First-principles data

Compound	Symmetry	Method	Result
ZrPd<sub>2</sub>Pt<sub>8</sub>	C2/m, #12	DFT-r2SCAN	imaginary part of the interband dielectric function at 3 eV 14; imaginary part of the interband dielectric function at 5 eV 7.2
Nb<sub>5</sub>GaSi<sub>2</sub>	I4/mcm, #140	DFT-r2SCAN	imaginary part of the interband dielectric function at 3 eV 17; imaginary part of the interband dielectric function at 5 eV 11
MgIrPtAl	F-43m	DFT-r2SCAN	imaginary part of the interband dielectric function at 3 eV 10; imaginary part of the interband dielectric function at 5 eV 5.4
ZrTi<sub>2</sub>Ni<sub>9</sub>	R3m, #160	DFT-r2SCAN	imaginary part of the interband dielectric function at 0.5 eV 14; imaginary part of the interband dielectric function at 0.75 eV 32; imaginary part of the interband dielectric function at 1 eV 38; imaginary part of the interband dielectric function at 1.25 eV 41; imaginary part of the interband dielectric function at 1.5 eV 45; imaginary part of the interband dielectric function at 2 eV 42
Ba2ZnAl7	P-4m2	DFT-r2SCAN	imaginary part of the interband dielectric function at 3 eV 18; imaginary part of the interband dielectric function at 5 eV 4.3
La<sub>4</sub>Rh<sub>2</sub>In<sub>5</sub>	P2/m, #10	DFT-r2SCAN	imaginary part of the interband dielectric function at 0.5 eV 87; imaginary part of the interband dielectric function at 0.75 eV 53; imaginary part of the interband dielectric function at 1 eV 35; imaginary part of the interband dielectric function at 1.25 eV 29; imaginary part of the interband dielectric function at 1.5 eV 24; imaginary part of the interband dielectric function at 2 eV 16
Ti<sub>5</sub>TaC<sub>5</sub>	C2/m, #12	DFT-r2SCAN	imaginary part of the interband dielectric function at 3 eV 14; imaginary part of the interband dielectric function at 5 eV 10
Y5AlTe4	I4/m	r²SCAN+rVV10	imaginary part of the interband dielectric function at 0.5 eV 17; imaginary part of the interband dielectric function at 0.75 eV 7.8; imaginary part of the interband dielectric function at 1 eV 8.1; imaginary part of the interband dielectric function at 1.25 eV 11; imaginary part of the interband dielectric function at 1.5 eV 12; imaginary part of the interband dielectric function at 2 eV 8.5
La3Zn3In2	Cmcm	DFT-r2SCAN	imaginary part of the interband dielectric function at 3 eV 9.2; imaginary part of the interband dielectric function at 5 eV 7.8
La2PdAg3	Pmm2	DFT-r2SCAN	imaginary part of the interband dielectric function at 0.5 eV 48; imaginary part of the interband dielectric function at 0.75 eV 44; imaginary part of the interband dielectric function at 1 eV 38; imaginary part of the interband dielectric function at 1.25 eV 29; imaginary part of the interband dielectric function at 1.5 eV 17; imaginary part of the interband dielectric function at 2 eV 9.5
CaLa<sub>2</sub>ScTe<sub>4</sub>	P2/m, #10	r²SCAN+rVV10	imaginary part of the interband dielectric function at 0.5 eV 20; imaginary part of the interband dielectric function at 0.75 eV 5.1; imaginary part of the interband dielectric function at 1 eV 3.1; imaginary part of the interband dielectric function at 1.25 eV 2.7; imaginary part of the interband dielectric function at 1.5 eV 2.4; imaginary part of the interband dielectric function at 2 eV 2.3
Y<sub>2</sub>RuAu	P4/mmm, #123	DFT-r2SCAN	imaginary part of the interband dielectric function at 3 eV 9.2; imaginary part of the interband dielectric function at 5 eV 7.4